First-principles data

[HSE] quartz (O₂Si) (P3₂21, no. 154), C replacing O, charge +1, spin 1/2, about C1 symmetry, nucleus: Si with 3 O at 1.58 to 1.86 Å and 1 C at 1.84 Å, part of the defect, 1.84 Å from the atom with the most spin (remark: this charge is never the stable one; the isotropic part lacks core polarization): A_iso(²⁹Si) = 56.7 MHz, A_dip(²⁹Si) (A∥ = A_iso + 2A_dip) = -3.01 MHz
[r²SCAN on HSE06 geometries] c-Si, substitutional Mo atom, charge -1, spin 1/2, about D2d symmetry, nucleus: Si with 4 Si at 2.35 to 2.36 Å, 3.87 Å from the atom with the most spin, mean of 4 alike (remark: the isotropic part lacks core polarization): A_iso(²⁹Si) = -39.1 MHz, A_dip(²⁹Si) (A∥ = A_iso + 2A_dip) = -2.31 MHz
[HSE] beta-N₄Si₃ (P6₃/m, no. 176), interstitial Ta atom, charge -2, spin 1/2, about C1 symmetry, nucleus: Si with 4 N at 1.71 to 1.75 Å, 3.46 Å from the atom with the most spin, mean of 2 alike (remark: a lower, rearranged state exists; the isotropic part lacks core polarization): A_iso(²⁹Si) = -9.82 MHz, A_dip(²⁹Si) (A∥ = A_iso + 2A_dip) = -0.45 MHz
[PBEsol on HSE06 geometries] 4H-SiC (P63mc), Ti on Si's site next to a vacancy of C, 4H polytype, charge -1, spin 1/2, on the hexagonal site of C and the quasi-cubic site of Si, about Cs symmetry, nucleus: Si with 3 C at 1.89 to 1.92 Å, 2.75 Å from the atom with the most spin, mean of 2 alike (remark: the isotropic part lacks core polarization): A_iso(²⁹Si) = -139 MHz, A_dip(²⁹Si) (A∥ = A_iso + 2A_dip) = -17.2 MHz
[r²SCAN on HSE06 geometries] Si2N2O (Cmc21), P on Si's site, charge -2, spin 1/2, about C1 symmetry, nucleus: Si with 3 N at 1.63 to 1.78 Å and 1 O at 1.66 Å, 3.94 Å from the atom with the most spin (remark: this charge is never the stable one; the isotropic part lacks core polarization): A_iso(²⁹Si) = -6.50 MHz, A_dip(²⁹Si) (A∥ = A_iso + 2A_dip) = -1.55 MHz